Computed values

Q: What does DD-PBE0 on HSE06 geometries give for a complex of a P atom occupying a Si lattice site and a F atom occupying a C lattice site in 4H-SiC (P6_3mc, No. 186) (4H polytype, charge +1, spin 1/2, on the hexagonal site of Si and the quasi-cubic site of C, about C1 symmetry)?
A: The sum of C atomic spin populations is 0.22 electrons, the sum of F atomic spin populations is 0.07 electrons, the sum of P atomic spin populations is 0.09 electrons and the sum of Si atomic spin populations is 0.62 electrons.

Task: estimate the r2SCAN on HSE06 geometries result for substitutional F in C (Fd-3m, No. 227) (charge -2, spin 1/2, about Cs symmetry).
Answer: sum of C atomic spin populations 0.94 electrons and sum of F atomic spin populations 0.07 electrons

Q: What does PBEsol on HSE06 geometries give for a complex of an interstitial C atom and substitutional Sb in Si (charge 0, spin 1/2, about Cs symmetry)?
A: The sum of C atomic spin populations is 0.01 electrons, the sum of Sb atomic spin populations is 0.04 electrons and the sum of Si atomic spin populations is 0.96 electrons.

Q: What does PBEsol on HSE06 geometries give for C on Si's site next to interstitial Cu in alpha-quartz SiO2 (P3221) (charge 0, spin 1/2, about C2 symmetry)?
A: The sum of C atomic spin populations is 0.21 electrons, the sum of Cu atomic spin populations is 0.49 electrons, the sum of O atomic spin populations is 0.29 electrons and the sum of Si atomic spin populations is 0.01 electrons.